First-principles data

Q: What does r²SCAN+rVV10 give for BiAs in R3m?
A: The electric field gradient V<sub>zz</sub> at Bi is -8.67 ×10²¹ V/m², the (V<sub>xx</sub> − V<sub>yy</sub>)/V<sub>zz</sub> at the Bi site is 0.00, the modulus of the bismuth nuclear quadrupole coupling e²Qq/h is 88.5 MHz, the highest NQR transition frequency for Bi is 14.8 MHz, the electric field gradient V<sub>zz</sub> at As is -2.68 ×10²¹ V/m² and the (V<sub>xx</sub> − V<sub>yy</sub>)/V<sub>zz</sub> at the As site is 0.00.